## Sc in the Mo Σ17 (530)[001] symmetric tilt GB (bcc), solute on the Mo site 3.6 Å away from the interface plane, boundary area of 0.87 nm² per solute atom
r2SCAN meta-GGA results
remark: this method missed its lab check
dopant or impurity segregation energy, bulk Mo substitutional site as zero (negative if trapped): 0.25 eV